Computed values

## wurtzite GaN, N<sub>i</sub>-B<sub>Ga</sub> complex, charge +1, Cs symmetry, atom: the defect's B, with 4 N as neighbours
r2SCAN results
largest principal self-force constant with all other atoms frozen: 20.1 eV/Å²
middle eigenvalue of the on-site force-constant matrix with all other atoms held fixed: 18.6 eV/Å²
on-site force constant along the softest direction (all other atoms fixed): 16.3 eV/Å²

## gaseous hexafluoroethane (C2F6), F atom (bonded to C; one of 6 alike), isolated molecule
all-electron r2SCAN ΔSCF on r2SCAN+rVV10 geometries results
F 1s binding energy shift relative to F bonded to H in gas-phase HF: 0.80 eV

## Pd2Si (P-62m), Sb migration by the vacancy mechanism, on Pd's site, paired with a vacancy of Pd
r2SCAN results
remark: this method missed its lab check; the whole cell distorts, so it may depend on the cell's size; an upper bound
E<sub>a</sub> for diffusion at constant c<sub>v</sub>: 0.86 eV

## OH-terminated amorphous Al<sub>2</sub>O<sub>3</sub> (7.2 OH nm⁻²), band of the bend of OH bonded to Al (mixed with the Al-O stretch of O bonded to two Al and Hf; one mode per cell) at the reacting site after the step O-H* + HfCl4 → O-HfCl3* + HCl, A<sub>cell</sub> = 1.1 nm²
PBEsol results
remark: not checked against measurements; one small patch, and a learned potential made the glass; other bonds also changed, which the equation doesn't show; the product may have lower forms; rough, from few k-points
sum of the two in-plane components of the infrared intensity per cell: 35 km/mol

## c-In<sub>2</sub>O<sub>3</sub>, point defect Tc<sub>In</sub>, on In bonded to 6 O at 2.19 Å on average, magnetization 2 μB per cell at charge +2 and 3 μB per cell at charge +1, not the lowest-energy form at charge +1
DD-r2SCAN results
remark: from an extrapolated curve; such barriers missed their lab check, and real ones can be far lower
electron capture barrier E<sub>b</sub> (classical, CCD, initial charge state q = +2): 0.02 eV

## H atom transfer from adsorbed NiHCl to the Al-terminated Ni<sub>2</sub>Al<sub>3</sub>(10-11) surface, leaving NiCl*
r2SCAN+rVV10//rev-vdW-DF2 results
remark: this method puts whole depositions too far uphill
reaction energy at infinite separation of the adsorbed species: 0.06 eV

## C (Fd-3m), Ni on C's site, charge +1, spin 1/2, about C2v symmetry, nucleus: Ni with 4 C at 1.75 to 1.78 Å, part of the defect and with the most spin
HSE06 results
atomic spin population (Voronoi partitioning): 0.293 electrons
s-projected spin magnetization within the atom's PAW sphere: 0.002 electrons
l = 1 component of the spin population in the atom's PAW sphere: 0.094 electrons
d contribution to the site's PAW-sphere spin magnetisation: 0.180 electrons

## initially clean Ir(100) after adsorption of 27.2 O atoms per nm², A = 1.18 nm² per surface cell
r2SCAN+rVV10 results
remark: a rebuilt layer, which a real surface needn't reach; from a provisional projection
average ICOHP(O–Ir) (added O bound to 3 Ir, one or more of which sit over 0.6 Å above it): -4.06 eV
average ICOBI-derived bond order between added O and its bonded Ir neighbors (3 in all, at least one more than 0.6 Å above it): 0.46

## clean AlN(0001)-(2×2) surface with Al adatoms, reaction AlCl3(g) → AlCl2* + Cl* (dissociative adsorption; AlCl2 goes to the Al adatom and Cl to the Al rest atom) at an adatom and the nearest rest atom (bare Al and bare Al), lateral cell area of 1.00 nm²
r2SCAN+rVV10 results
remark: the saddle may be that of another motion
TS distance between the two Al atoms that become bonded: 2.78 angstrom
d(Cl–Al) at the TS (bond formed): 4.79 angstrom
TS bond length of the Al–Cl bond that is cleaved: 3.90 angstrom
lower bound on ν<sub>imag</sub> at the transition state: 20 cm⁻¹

## an extra Y atom in amorphous TiO2, charge +3, mean over cells
PBEsol on r2SCAN geometries results
remark: not checked against measurements; a learned potential made the glass; a lower path may be missing
diffusion barrier for 10 Å of travel starting at the global-minimum site: 3.01 eV

## amorphous H<sub>12</sub>Si<sub>108</sub> (a-Si:H, 10 at.% H), reaction Si-Si + HBr → Si-Br + H-Si of one molecule with one Si-Si bond, single site chosen for low TS energy: bond length 2.43 Å, attacked Si bound to 4 Si, leaving Si bound to 4 Si at 94°, 104° and 126° to the reacting bond
r2SCAN+rVV10 results
remark: barely checked against measurements; a learned potential made the glass; some cells of the glass have a lower form; probably about 0.2 eV too low, to judge by coupled cluster on molecules
E<sub>TS</sub> (vs. free gas + empty glass): -0.06 eV

## O substituting for N at the Σ3 (112)[1-10] symmetric tilt grain boundary in rock-salt TiN, one impurity atom per 0.88 nm²
r2SCAN results
remark: not checked against measurements
E<sub>seg</sub> at the most stable segregation site, relative to a substitutional site in bulk TiN (negative if bound): -0.72 eV

## reaction of TaI<sub>5</sub> with CH<sub>3</sub>SH to form Ta(CH<sub>3</sub>S)I<sub>4</sub> and HI in the gas phase
ωB97X-D3(BJ) results
activation entropy ΔS‡ at 298 K and 1 bar for the singlet pathway from isolated reactants: -167.1 J/(mol K)
ZPE contribution to ΔH‡ relative to the separated reactants on the singlet surface: -4.5 kJ mol⁻¹

## intermediate complex in the ligand exchange MoBr<sub>4</sub> + AlI<sub>3</sub> → MoBr<sub>3</sub>I + AlBrI<sub>2</sub> in the gas phase, S = 1, with both the original and the newly formed bonds
ωB97X-D3(BJ) results
length of the Mo–Br bond that is cleaved in the reaction: 2.69 angstrom
bond order (Mayer) of the Mo–Br bond broken on going from reactants to products: 0.55
length of the Al–I bond that is cleaved in the reaction: 2.63 angstrom
bond order (Mayer) of the Al–I bond broken on going from reactants to products: 0.61
r_Mo–I (bond formed during the reaction): 2.65 angstrom
MBO of the Mo–I bond that forms in the reaction: 0.92

## Si0.5Ge0.5(100)-(2×1), with one H on each dimer atom, etch step (*Ge)(*Si)(*SiH)GeF + HF(g) → (*Si)(*SiH)GeF2 + *GeH (HF breaking the Ge-Ge back bond), at the Ge that starts bonded to F at 1.77, Si at 2.40, Si at 2.47 and Ge at 2.44 Å, whose 2.44 Å bond breaks, 1.22 nm² cell
r2SCAN+rVV10 results
remark: not checked against measurements; one random arrangement of the alloy
energy of adsorption before reaction (negative = favourable): -0.56 eV
ΔE<sub>rxn</sub> from isolated reactants to product: 0.09 eV

## the reaction Ru(C6H6)(tmm)* → Ru(cyclo[CCHCHCHCHCH])(tmm)* + H* on Ru(0001) precovered with 10.1 H per nm², 1.59 nm² cell, tmm: trimethylenemethane
rev-vdW-DF2 results
remark: this method missed its lab check on clean surfaces' barriers; the barrier may be too high, as the path starts above the reactants' lowest state; the search may have missed a lower arrangement of the layer
reaction barrier measured from the adsorbed reactant: 0.72 eV
change in transition-state energy from the clean surface, with both energies relative to the gas: 0.27 eV